First-principles data

wurtzite zinc oxide, complex formed by a Zn vacancy and a substitutional Ag impurity at the Zn site, charge +1, spin 1, about C1 symmetry, nucleus: Zn with 4 O at 1.94 to 2.02 Å, 3.97 Å from the atom with the most spin by hybrid DFT (HSE06) (remark: the ground state is unsure; the isotropic part lacks core polarization) => smallest-magnitude principal value of the ⁶⁷Zn hyperfine tensor -9.21 MHz, intermediate-magnitude principal value of the ⁶⁷Zn hyperfine tensor -9.78 MHz, ⁶⁷Zn HFC tensor eigenvalue of greatest magnitude -12.5 MHz